{"compound": "Ag2HfSO6", "space_group": "Fm-3m", "method": "r²SCAN", "mean atomic volume [Å³/atom]": 10}
{"compound": "WV6Si", "space_group": "Pm-3", "method": "optB88-vdW", "mean atomic volume [Å³/atom]": 14}
{"compound": "La2MgSiO6", "space_group": "R-3", "method": "GAM", "mean atomic volume [Å³/atom]": 11}
{"compound": "SnCd2Pb2Se5", "space_group": "P-1", "system": "P-1 configuration, 60% heteroatomic pairs", "method": "PBEsol", "mean atomic volume [Å³/atom]": 26}
{"compound": "PdV2Si2", "space_group": "P4/mbm", "method": "r²SCAN", "mean atomic volume [Å³/atom]": 13}
{"compound": "CoRhMo2", "space_group": "P4/mmm", "method": "r²SCAN+rVV10", "mean atomic volume [Å³/atom]": 14}
{"compound": "ZnCdGe2As4", "space_group": "I-4", "method": "optPBE-vdW", "mean atomic volume [Å³/atom]": 25}
{"compound": "TaAlSi", "space_group": "P21/m", "system": "+1.5% biaxial strain in the (010) plane", "method": "r²SCAN", "mean atomic volume [Å³/atom]": 16}
{"compound": "Ag2ScO4", "space_group": "I41/a", "system": "-2% biaxial strain parallel to (001)", "method": "r²SCAN", "mean atomic volume [Å³/atom]": 11}
{"compound": "Al4AgCuMo10", "space_group": "I-42m", "method": "r²SCAN", "mean atomic volume [Å³/atom]": 15}
{"compound": "MoTi3", "space_group": "Immm", "method": "r²SCAN", "mean atomic volume [Å³/atom]": 17}
{"compound": "CdHg2Te3", "space_group": "I4/mmm", "method": "PBEsol", "mean atomic volume [Å³/atom]": 27}
{"compound": "W3NbS4Se4", "space_group": "Imm2", "method": "HSE06+D3(BJ)", "mean atomic volume [Å³/atom]": 18}
{"compound": "Sn3WS4Se4", "space_group": "R3m", "method": "PBEsol", "mean atomic volume [Å³/atom]": 24}
{"compound": "In3GaP4", "space_group": "R-3m", "system": "at 1.5 GPa", "method": "PET-MAD-S 1.6 (machine-learned potential)", "mean atomic volume [Å³/atom]": 19}
{"compound": "In3Ru", "space_group": "P42/mnm", "method": "HSE06", "mean atomic volume [Å³/atom]": 22}